Computed values

Sc on Hf's site near the interface of monoclinic HfO2(001) on amorphous SiO2 (1.1 Å into monoclinic HfO2 from interface 2, site bonded to 7 O) was studied in r²SCAN (remark: one site in one model; a metastable level in HSE06; involves a charge at which the stack's own anions bond to each other; the same calculation in HSE06 missed its lab check), where its +1/0 transition energy with respect to the valence-band top of monoclinic HfO2 equals 0.25 eV.